First-principles data

CdTeMoO6 (P-421m), sheet, 1 layer / r2SCAN+rVV10 / EA 4.76 eV
rutile-type SiO2(110) surface, 14.8 Å thick film / WC / EA 4.04 eV [lab value: SiO2 (amorphous): electron affinity 0.9 eV (300 K, approximate)]
Te, thin (0001)-oriented layer, thickness ≈ 12 Å / HSE03 / EA 5.02 eV
Al2PSb(11-20) surface (R3m), 16.6 Å thick film / GGA-PBE / EA 4.23 eV
Na2H6SnO6 (R-3), 2D sheet, N = 2 layers / r2SCAN+D3(BJ) / EA 1.73 eV
SnGeO4(001) surface (P2_1/c), 7.4 Å thick film / RPBE / EA 6.15 eV
BN (P-6m2), sheet, 5 layers / rev-vdW-DF2 / EA 1.63 eV [lab value: BN (cubic, F-43m): electron affinity -0.3 eV]
AlBN2 (P3m1), (11-20) surface, 8.6 Å film / GGA-PBE / EA 2.40 eV
GeSb2Se4 (R3m), 2D sheet, layer number N = 1 / r2SCAN meta-GGA (remark: doubtful) / EA 4.67 eV
BiSbS3, 2D sheet / HSE06@PBE / EA 5.10 eV
CaC2-I(110) surface (I4/mmm), 10.8 Å thick film / LAK / EA 3.24 eV
pyrite-type ZnSe2(110) surface (Pa-3), 4.4 Å thick film / GGA-PBEsol / EA 4.30 eV